{"compound": "L12 Co3Ti", "system": "without spin polarization", "method": "DFT-r2SCAN", "ρ [g/cc]": 8.41, "cohesive energy [eV atom⁻¹]": 4.77, "D(E_F) [per eV per atom]": 0.98}
{"compound": "AsLa2Li2Sb3", "space_group": "I4mm", "method": "DFT-PBE", "formation energy from the elements [eV atom⁻¹]": -0.94}
{"compound": "AuLaO6Se", "space_group": "P2/c", "method": "r2SCAN+rVV10", "ρ [g/cc]": 5.84, "cohesive energy [eV atom⁻¹]": 4.57}
{"compound": "SbSe2TeTl3", "space_group": "P21", "method": "DFT-HSE06", "calculated min. direct gap [eV]": 1.43, "calculated band gap with SOC [eV]": 1.00}
{"compound": "B4Ir4Y", "space_group": "P42/nmc", "method": "DFT-PBE", "magnetization M [μB per atom]": 0.00}
{"compound": "CdH4Na2", "space_group": "Ama2", "method": "DFT-r2SCAN", "formation energy from the elements [eV atom⁻¹]": -0.13}
{"compound": "B3Ir2Th", "space_group": "P6/mmm", "method": "DFT-r2SCAN", "magnetization M [μB per atom]": 0.00}
{"compound": "BaNiO6Os", "space_group": "P312", "method": "r2SCAN+U", "formation energy from the elements [eV atom⁻¹]": -1.66}
{"compound": "NaZnAs", "space_group": "P4/nmm", "method": "DFT-PBE", "formation energy from the elements [eV atom⁻¹]": -0.42}
{"compound": "Se4Sm2Sr", "space_group": "I-42d", "method": "r2SCAN+rVV10", "remark": "4f moments left out", "magnetization M [μB per atom]": 0.00}
{"compound": "NaLi3(SO4)2", "space_group": "C2", "method": "DFT-HSE06", "magnetization M [μB per atom]": 0.00}
{"compound": "CaF4Fe2Te", "space_group": "R-3m", "method": "r2SCAN+U", "ρ [g/cc]": 4.87, "formation energy with respect to competing phases [meV atom⁻¹]": 136}
{"compound": "Ba2Sb", "space_group": "I4/mmm", "method": "derived from the RPA on formation and cohesion (on PBEsol's orbitals)", "RPA formation energy of the compound per Ba atom [eV]": -1.53}
{"compound": "Ag5Br2S4V", "space_group": "Amm2", "method": "DFT-r2SCAN", "volume [A^3/atom]": 22.6}
{"compound": "BBiO3", "space_group": "P21/c", "method": "r2SCAN+rVV10", "formation energy from the elements [eV atom⁻¹]": -2.03}
{"compound": "B6Fe4O13", "space_group": "P1", "method": "r2SCAN+U", "calculated min. direct gap [eV]": 2.83}